Calculations on ordered W0.5Mo0.5S1.5Se0.5 (No. 156) (-2.4% strain applied along the [0001] axis) with GFN1-xTB (tight binding) yield a cell volume per atom of 17.4 A^3/atom.
Calculations on ordered CdSe0.8Te0.2 (No. 119) with DFT (PBEsol) yield an electron effective mass m* of 0.04 m_0.
Calculations on CaFe2ZrO6 (R32) (on the lattice of CaAl2ZrO6) with DFT (PBEsol) yield a mean nearest-neighbour (NN) spacing of 1.933 Å and a mean distance d_avg of the 6 nearest atoms from the Fe site of 1.895 Å.
With DFT-LDA, we obtain for Cl1 F1 Li2 (No. 123) a bulk modulus B of 52 GPa.